| crystal | symmetry | case | functional | surface energy per unit area [J m-2] |
|---|---|---|---|---|
| MoTi3Si2C6 | C2 | (100)-oriented surface, 14.5 Å thick film | r2SCAN | 1.5 |